An In atom (bonded to 6 O; to 5 O without the defect; 3.33 Å from the defect) at an O vacancy with one H 3.1 Å away (charge -1; as H on metal; the missing O was bonded to 1 Ga and 2 Zn; the metals nearest to the vacant site are Zn at 1.6 Å, Ga at 1.6 Å, Zn at 2.2 Å, Zn at 2.6 Å and In at 3.3 Å) in amorphous InGaZnO_x (In/Ga/Zn molar ratio 2/1/1) was studied in r²SCAN (remark: not checked against measurements; a learned potential made the glass; the structure isn't a minimum in HSE06; it may ionize in a larger cell; metals trap two of the electrons, and in HSE06 such forms are almost never as stable as charge +1; without the cell's charged background, about 0.2 eV higher per unit of positive charge; with the core hole its sign may differ), where its In 1s XPS binding energy shift (initial-state approximation) referenced to the mean of all In sites in the defect-free film equals -0.54 eV and its initial-state ΔBE(In 1s) vs. the same atom without the defect equals -0.49 eV.
An In atom (bonded to 5 O; 3.46 Å from the defect) at an O vacancy holding one H (charge +1; as H on metal; the missing O was bonded to 1 In and 2 Ga; nearest metals Ga at 1.6 Å, In at 2.5 Å, Ga at 2.8 Å, Ga at 2.8 Å and In at 3.2 Å) in amorphous InGaZnO_x (In/Ga/Zn molar ratio 2/3/1) was studied in r²SCAN (remark: not checked against measurements; a learned potential made the glass; includes a lasting rearrangement of the glass; without the cell's charged background, about 0.2 eV higher per unit of positive charge; with the core hole its sign may differ), where its In 1s XPS binding energy shift (initial-state approximation) referenced to the mean of all In sites in the defect-free film equals 0.36 eV and its initial-state ΔBE(In 1s) vs. the same atom without the defect equals -0.03 eV.
Within r²SCAN, an In atom (bonded to 5 O and 1 H; to 6 O without the defect; 1.83 Å from the defect) at an O vacancy holding one H (charge -1; as H on metal; the missing O was bonded to 3 In and 1 Zn; nearest metals In at 2.1 Å, In at 2.1 Å, In at 2.4 Å, Zn at 2.4 Å and Zn at 3.0 Å) in a-InGaZnO4 (remark: not checked against measurements; a learned potential made the glass; it may ionize in a larger cell; metals trap two of the electrons, and in HSE06 such forms are almost never as stable as charge +1; without the cell's charged background, about 0.2 eV higher per unit of positive charge; with the core hole its sign may differ) is found to have an In 1s XPS binding energy shift (initial-state approximation) referenced to the mean of all In sites in the defect-free film of -0.02 eV and an initial-state ΔBE(In 1s) vs. the same atom without the defect of 0.07 eV.
Within r²SCAN, an In atom (bonded to 6 O; 3.79 Å from the defect) at an O vacancy holding two H (charge 0; as two H on metals; the missing O was bonded to 1 In and 2 Ga; nearest metals Ga at 1.9 Å, Ga at 2.0 Å, In at 2.5 Å, In at 3.1 Å and In at 3.3 Å) in amorphous oxide of In and Ga in the atomic ratio 2:1 (remark: not checked against measurements; a learned potential made the glass; with the core hole its sign may differ) is found to have an In 1s XPS binding energy shift (initial-state approximation) referenced to the mean of all In sites in the defect-free film of 0.06 eV and an initial-state ΔBE(In 1s) vs. the same atom without the defect of -0.03 eV.
Within r²SCAN, an In atom (bonded to 4 O; 2.84 Å from the defect) at an O vacancy (charge +2; the missing O was bonded to 4 In; nearest metals In at 2.3 Å, In at 2.7 Å, In at 2.7 Å, In at 2.8 Å and In at 3.4 Å) in amorphous oxide of In and Zn in the atomic ratio 5:1 (remark: not checked against measurements; a learned potential made the glass; without the cell's charged background, about 0.2 eV higher per unit of positive charge; with the core hole its sign may differ) is found to have an In 1s XPS binding energy shift (initial-state approximation) referenced to the mean of all In sites in the defect-free film of 0.56 eV and an initial-state ΔBE(In 1s) vs. the same atom without the defect of 0.21 eV.
An In atom (bonded to 5 O; 3.36 Å from the defect) at an O vacancy holding two H (charge 0; as two H on metals; the missing O was bonded to 4 In; nearest metals In at 2.1 Å, In at 2.2 Å, In at 2.3 Å, In at 2.4 Å and Ga at 3.2 Å) in amorphous InGaZnO_x (In/Ga/Zn molar ratio 4/1/1) was studied in r²SCAN (remark: not checked against measurements; a learned potential made the glass; with the core hole its sign may differ), where its In 1s XPS binding energy shift (initial-state approximation) referenced to the mean of all In sites in the defect-free film equals 0.05 eV and its initial-state ΔBE(In 1s) vs. the same atom without the defect equals 0.04 eV.
Within r²SCAN, an In atom (neighbours O at 2.08, 2.09, 2.13, 2.21, 2.21 and 2.64 Å; nearest metal Ga at 3.25 Å; 2.59 Å from the defect) at interstitial H (charge +1; as a hydroxyl; nearest metals Ga at 2.2 Å, In at 2.6 Å, In at 2.6 Å, In at 2.7 Å and In at 2.7 Å) in amorphous oxide of In and Ga in the atomic ratio 3:1 (remark: not checked against measurements; a learned potential made the glass; without the cell's charged background, about 0.2 eV higher per unit of positive charge; with the core hole its sign may differ) is found to have an In 1s XPS binding energy shift (initial-state approximation) referenced to the mean of all In sites in the defect-free film of 0.27 eV and an initial-state ΔBE(In 1s) vs. the same atom without the defect of 0.29 eV.
An In atom (bonded to 6 O; 3.85 Å from the defect) at an O vacancy holding one H (charge +1; as H on metal; the missing O was bonded to 4 In; nearest metals In at 2.2 Å, In at 2.3 Å, In at 2.3 Å, In at 2.6 Å and In at 3.9 Å) in a-In2O3 was studied in r²SCAN (remark: not checked against measurements; a learned potential made the glass; without the cell's charged background, about 0.2 eV higher per unit of positive charge; with the core hole its sign may differ), where its In 1s XPS binding energy shift (initial-state approximation) referenced to the mean of all In sites in the defect-free film equals -0.20 eV and its initial-state ΔBE(In 1s) vs. the same atom without the defect equals 0.04 eV.
Within r²SCAN, an In atom (with a share of the trapped electrons; neighbours O at 2.15, 2.18 and 2.33 Å; nearest metal In at 3.02 Å; 4.11 Å from the defect) at an O vacancy holding one H (charge -1; as H on metal; the missing O was bonded to 1 In, 1 Ga and 2 Zn; nearest metals Ga at 1.8 Å, Zn at 2.1 Å, In at 2.4 Å, Zn at 2.7 Å and Ga at 3.2 Å) in amorphous InGaZnO_x (In/Ga/Zn molar ratio 3/2/1) (remark: not checked against measurements; a learned potential made the glass; it may ionize in a larger cell; metals trap two of the electrons, and in HSE06 such forms are almost never as stable as charge +1; without the cell's charged background, about 0.2 eV higher per unit of positive charge; with the core hole its sign may differ) is found to have an In 1s XPS binding energy shift (initial-state approximation) referenced to the mean of all In sites in the defect-free film of 0.27 eV and an initial-state ΔBE(In 1s) vs. the same atom without the defect of 0.10 eV.
An In atom (bonded to 6 O; 3.95 Å from the defect) at an O vacancy holding one H (charge +1; as H on metal; the missing O was bonded to 3 In; nearest metals In at 2.0 Å, In at 2.3 Å, In at 2.4 Å, In at 3.1 Å and In at 3.2 Å) in amorphous oxide of In and Zn in the atomic ratio 2:1 was studied in r²SCAN (remark: not checked against measurements; a learned potential made the glass; the structure isn't a minimum in HSE06; without the cell's charged background, about 0.2 eV higher per unit of positive charge; with the core hole its sign may differ), where its In 1s XPS binding energy shift (initial-state approximation) referenced to the mean of all In sites in the defect-free film equals -0.47 eV and its initial-state ΔBE(In 1s) vs. the same atom without the defect equals -0.05 eV.